First-principles data

Within GGA-PBEsol, the CuPt-ordered GaAlAs<sub>2</sub>(11-20) surface (6.0 Å film) is found to have a surface energy γ of 0.8 J/m2.
The (001) surface of FeAsS (P21/c) (10.5 Å film) was studied in PBE+U (remark: doubtful: it includes the strain energy of another functional's geometry), where its surface energy γ equals 1.1 J/m2.
Within vdW-DF2, the matlockite-type SrFCl(100) surface (6.2 Å film) (remark: doubtful: it includes the strain energy of another functional's geometry) is found to have a surface energy γ of 0.7 J/m2.
Within GGA-PBEsol, the (100) surface of orthorhombic TiTaSi<sub>2</sub> (titanium tantalum silicide) (No. 71) (8.9 Å film) (remark: doubtful: it includes the strain energy of another functional's geometry) is found to have a surface energy γ of 2.3 J/m2.